Formula, Space group, Theory, Enthalpy of formation [eV atom⁻¹]
Pb2Ge2SeTe3, "R-3m, #166", r2SCAN+rVV10, -0.3